Q: What does rev-vdW-DF2//r2SCAN+rVV10 give for the reaction OH(surface) + 1/2 F2(g) → F(surface) + 1/2 O2(g) + 1/2 H2(g) on amorphous HfO2 surface with a starting OH density of 6.7 nm⁻², of which 5.0 nm⁻² has been replaced by fluorine (A = 1.20 nm² per surface cell) (remark: not checked against measurements; a rebuilt layer, which a real surface needn't reach; one patch of a glass that a learned potential made)?
A: The mean reaction energy (from zero up to this coverage) is -0.71 eV.

Q: What does r2SCAN+rVV10 give for the reaction NH2(surface) + 1/2 Cl2(g) → Cl(surface) + 1/2 N2(g) + H2(g) on rearranged form of amorphous Si3N4 with NH2 and NH, after replacing 2.6 NH2 per nm² by Cl (1.16 nm² cell) (remark: not checked against measurements; its edge-sharing tetrahedra may be unusually reactive; one patch of a glass that a learned potential made)?
A: The mean reaction energy (from zero up to this coverage) is -0.40 eV.

Task: estimate the rev-vdW-DF2//r2SCAN+rVV10 result for the reaction Cl(g) → Cl(surface) on Cl adsorbed on clean Al(111), coverage 14.5 nm⁻² (A = 0.83 nm² per surface cell) (remark: r2SCAN+rVV10 missed its lab check; a rebuilt layer, which a real surface needn't reach).
Answer: mean reaction energy (from zero up to this coverage) -3.59 eV

Task: estimate the r2SCAN+rVV10 result for the reaction HBr(g) → Br(surface) + 1/2 H2(g) on clean p(2×2)-reconstructed Si(100) surface with asymmetric (buckled) dimers after uptake of 5.1 Br atoms/nm² (A = 1.18 nm² per surface cell) (remark: this method missed its lab check on metals).
Answer: mean reaction energy (from zero up to this coverage) -1.94 eV

Task: estimate the HSE06//r2SCAN+rVV10 result for the reaction HBr(g) → Br(surface) + 1/2 H2(g) on initially bare Si0.5Ge0.5(100), with buckled dimers (p(2×2)), after adsorbing 6.5 Br per nm² (A = 1.23 nm² per surface cell) (remark: r2SCAN+rVV10 missed its lab check on metals; one random arrangement of the alloy).
Answer: mean reaction energy (from zero up to this coverage) -1.44 eV

Task: estimate the r2SCAN+rVV10 result for the reaction S(g) → S(surface) on S adsorbed on clean Cu(110), coverage 5.6 nm⁻² (A = 0.72 nm² per surface cell) (remark: this method missed its lab check).
Answer: mean reaction energy (from zero up to this coverage) -5.11 eV

Q: What does r2SCAN+rVV10 give for the reaction O(surface) + 2 HF(g) → 2 F(surface) + H2O(g) on rearranged form of fluorinated monoclinic ZrO2(-111), with F, after replacing 0.8 O per nm² by 2 F each (1.33 nm² cell) (remark: not checked against measurements; a rebuilt layer, which a real surface needn't reach)?
A: The mean reaction energy (from zero up to this coverage) is -1.32 eV.

Task: estimate the rev-vdW-DF2//r2SCAN+rVV10 result for the reaction F(g) → F(surface) on initially bare NiSi(010) surface (Pnma, shortest axis b) at an adsorbed F coverage of 0.9 nm⁻² (A = 1.13 nm² per surface cell) (remark: not checked against measurements; a rebuilt layer, which a real surface needn't reach; the starting surface has a lower form).
Answer: mean reaction energy (from zero up to this coverage) -5.58 eV

Q: What does rev-vdW-DF2//r2SCAN+rVV10 give for the reaction O(surface) + 2 HCl(g) → 2 Cl(surface) + H2O(g) on Cl-substituted anatase TiO2(101), with 2.6 O/nm² of the initially bare surface replaced by 2 Cl per O (A = 1.16 nm² per surface cell) (remark: not checked against measurements)?
A: The mean reaction energy (from zero up to this coverage) is -0.90 eV and the mean reaction energy (from 1.7 per nm² up to this coverage) is -0.99 eV.

Q: What does RPBE//r2SCAN+rVV10 give for the reaction H2O(g) → O(surface) + H2(g) on 4H-SiC(0001), with one H on each top Si atom, after adsorbing 2.0 O per nm² (A = 0.98 nm² per surface cell) (remark: r2SCAN+rVV10 missed its lab check on metals; a rebuilt layer, which a real surface needn't reach; on the hexagonally stacked one of this polytype's two terraces)?
A: The mean reaction energy (from zero up to this coverage) is -0.65 eV.

Q: What does r2SCAN+rVV10 give for the reaction 1/2 H2(g) → H(surface) on monolayer MoS2 with 8.6 × 10¹⁴ cm⁻² of adsorbed hydrogen (A = 1.40 nm² per surface cell) (remark: not checked against measurements; a rebuilt layer, which a real surface needn't reach)?
A: The mean reaction energy (from zero up to this coverage) is 0.90 eV and the mean reaction energy (from 5.7 per nm² up to this coverage) is 0.03 eV.

Q: What does rev-vdW-DF2//r2SCAN+rVV10 give for the reaction 1/2 Cl2(g) → Cl(surface) on Cl/AlN(10-10) with 2.2 Cl atoms nm⁻² adsorbed on the originally clean surface (A = 0.93 nm² per surface cell) (remark: not checked against measurements)?
A: The mean reaction energy (from zero up to this coverage) is -1.72 eV.

Task: estimate the r2SCAN+rVV10 result for the reaction O(surface) + F2(g) → 2 F(surface) + 1/2 O2(g) on initially bare C-type (bixbyite) In2O3(111) after 2-for-1 substitution of F for O at 3.4 O sites per square nanometer (A = 1.78 nm² per surface cell) (remark: not checked against measurements; a rebuilt layer, which a real surface needn't reach).
Answer: mean reaction energy (from zero up to this coverage) -5.03 eV

Q: What does rev-vdW-DF2//r2SCAN+rVV10 give for the reaction O(surface) + Cl2(g) → 2 Cl(surface) + 1/2 O2(g) on low-quartz SiO2(0001), initially bare with surface Si-O-Si linkages, after 2.8 O per square nanometer are each substituted with 2 Cl (A = 1.44 nm² per surface cell) (remark: not checked against measurements; a rebuilt layer, which a real surface needn't reach)?
A: The mean reaction energy (from zero up to this coverage) is 0.84 eV.

Q: What does (RPA+rSE)@PBEsol//r2SCAN+rVV10 give for the reaction OH(surface) + HCl(g) → Cl(surface) + H2O(g) on OH-covered bixbyite-type Y2O3(111) with 3.1 nm⁻² bridge-bonded OH, after one-for-one Cl-for-OH exchange of 0.5 OH nm⁻² (A = 1.94 nm² per surface cell) (remark: not checked against measurements; rSE may overbind here)?
A: The mean reaction energy (from zero up to this coverage) is -0.97 eV.

Q: What does RPBE//r2SCAN+rVV10 give for the reaction HCl(g) → Cl(surface) + 1/2 H2(g) on Cl adsorbed on clean Pt(111), coverage 3.7 nm⁻² (A = 0.80 nm² per surface cell) (remark: r2SCAN+rVV10 missed its lab check; r2SCAN+rVV10's magnetism here may be an artefact)?
A: The mean reaction energy (from zero up to this coverage) is -0.01 eV.

Task: estimate the RPBE//r2SCAN+rVV10 result for the reaction HCl(g) → HCl(surface, split or whole) on wurtzite-phase ZnO(0001), hydroxylated at 5.6 bridging OH per nm², with a subsequently adsorbed load of 3.7 HCl per nm² (A = 1.08 nm² per surface cell) (remark: not checked against measurements; a rebuilt layer, which a real surface needn't reach; the polar slab has an unscreened field).
Answer: mean reaction energy (from zero up to this coverage) -1.56 eV and mean reaction energy (from 1.9 per nm² up to this coverage) -1.33 eV

Q: What does r2SCAN+rVV10 give for the reaction OH(surface) + 1/2 Cl2(g) → Cl(surface) + 1/2 O2(g) + 1/2 H2(g) on OH-covered am-Al2O3 in a rearranged geometry, with 5.4 × 10¹⁴ OH/cm² replaced by Cl (A = 1.11 nm² per surface cell) (remark: not checked against measurements; a rebuilt layer, which a real surface needn't reach; one patch of a glass that a learned potential made)?
A: The mean reaction energy (from zero up to this coverage) is 1.57 eV.

Q: What does rev-vdW-DF2//r2SCAN+rVV10 give for the reaction O(surface) + F2(g) → 2 F(surface) + 1/2 O2(g) on MgO(111) pre-fluorinated to 13.1 bridging F/nm², with 4.4 O/nm² subsequently replaced at 2 F per O (A = 0.92 nm² per surface cell) (remark: not checked against measurements; a rebuilt layer, which a real surface needn't reach)?
A: The mean reaction energy (from zero up to this coverage) is -4.54 eV.

Q: What does (RPA+rSE)@PBEsol//r2SCAN+rVV10 give for the reaction OH(surface) + HBr(g) → Br(surface) + H2O(g) on rearranged form of amorphous InGaZnO4 with OH, after replacing 0.9 OH per nm² by Br (1.16 nm² cell) (remark: not checked against measurements; one patch of a glass that a learned potential made)?
A: The mean reaction energy (from zero up to this coverage) is -0.93 eV.

Task: estimate the RPBE//r2SCAN+rVV10 result for the reaction HCl(g) → Cl(surface) + 1/2 H2(g) on (110) face of Mo carrying half a monolayer of O adatoms in threefold hollows with 2×1 periodicity, following adsorptive uptake of 3.6 Cl per nm² (A = 1.12 nm² per surface cell) (remark: r2SCAN+rVV10 missed its lab check; a rebuilt layer, which a real surface needn't reach).
Answer: mean reaction energy (from zero up to this coverage) -0.99 eV

Task: estimate the HSE06//r2SCAN+rVV10 result for the reaction Br(g) → Br(surface) on clean p(2×2)-reconstructed Ge(100) surface with asymmetric (buckled) dimers after uptake of 4.7 Br atoms/nm² (A = 1.28 nm² per surface cell) (remark: r2SCAN+rVV10 missed its lab check on metals).
Answer: mean reaction energy (from zero up to this coverage) -2.88 eV

Task: estimate the RPA@PBEsol//r2SCAN+rVV10 result for the reaction HF(g) → HF(surface, split or whole) on initially bare GaAs(110), after adsorbing 2.2 HF per nm² (1.35 nm² cell) (remark: r2SCAN+rVV10 missed its lab check on metals).
Answer: mean reaction energy (from zero up to this coverage) -0.84 eV

Task: estimate the r2SCAN+rVV10 result for the reaction S(g) → S(surface) on initially bare NiAl(110), after adsorbing 8.7 S per nm² (0.92 nm² cell) (remark: this method missed its lab check; a rebuilt layer, which a real surface needn't reach).
Answer: mean reaction energy (from zero up to this coverage) -4.67 eV